Computed values

Ca2PdSn3 in Cm was studied in DFT-r2SCAN (remark: metallic, and in good metals electrons carry most of the heat), where its Wiedemann–Franz estimate of κ<sub>e</sub> at T = 300 K equals 12 W/m·K, its bulk-to-shear modulus ratio equals 2.24, its longitudinal sound velocity equals 3.92 km s⁻¹, its transverse acoustic velocity equals 2.07 km s⁻¹, its mean acoustic wave velocity equals 2.32 km s⁻¹, its Debye temperature θ<sub>D</sub> equals 235 K and its minimum lattice thermal conductivity κ<sub>min</sub> equals 0.52 W/m·K.
Within DFT-r2SCAN, Sr2Pd3Au4 in Fmmm is found to have a N_4d(E<sub>F</sub>) of Sr in states/(eV·Sr atom) of 0.22, a N_4d(E<sub>F</sub>) of Pd in states/(eV·Pd atom) of 0.34 and a N_5d(E<sub>F</sub>) of Au in states/(eV·Au atom) of 0.058.